First-principles data

At the r2SCAN ΔSCF level, an Al-site vacancy paired with Te replacing As (V(Al)–Te(As)) in cubic aluminium arsenide (charge -2, atom: Te with 3 Al at 2.63 Å, part of the defect) (remark: such values missed their lab check, which had only other elements; one k-point can split like atoms by about 0.3 eV) shows an initial-state part of the Te 3d shift (relative to Te on As's site at charge +1) of -1.60 eV.